DFT-r2SCAN gives Cs2SnBr3F3 [P213, No. 198] a volumetric mass density of 4.02 g cm⁻³, an energy relative to competing phases of 42 meV/atom and an atomization energy per atom of 3.44 eV atom⁻¹. r2SCAN+rVV10 gives Au6Sn7Si3P12 [R3, No. 146] (temperature: 300) a four-phonon contribution to the total scattering rate of heat-carrying phonons at 300 K (BTE, r2SCAN) of 19.3 % and a phonon mean-free-path at a normalised accumulated thermal conductivity of 0.5 at 300 K (Peierls–Boltzmann equation, r²SCAN) of 2.1 nm. strained cells' levels (r2SCAN, without spin-orbit coupling) predicts that AgCu3O2 [Ibam] (temperature: 900, bands: hse06, carriers: electrons, doping: 19) has an electron deformation potential of 5.5 eV. r2SCANh gives IrTaO4 [I41md, No. 109] a magnetic moment of 0.0 μB/atom. DFT-r2SCAN gives Ti3Nb2C3N2 [R-3m, No. 166] an intrinsic resistivity at 300 K of 23 μΩ·cm. DFT-r2SCAN gives wurtzite GeSi a volumetric mass density of 3.92 g cm⁻³, an energy relative to competing phases of 28 meV/atom and an atomization energy per atom of 4.24 eV atom⁻¹. DFT-r2SCAN gives Ca4NdO5 [C2/m, No. 12] a smallest principal plasma frequency ħω_p of 1.86 eV, a middle principal plasma frequency normalised by the highest of 0.54, a solar absorptance of a flat surface of 62 %, a daylight transmittance at a film thickness of 10 nm of 89 %, a localized surface plasmon resonance quality factor −ε_1/ε_2 at 633 nm of 0.00 and a reflectivity at 633 nm of 38 %. r2SCAN+rVV10 gives Li2CuP [F-43m] a heat of formation of -0.6 eV atom⁻¹.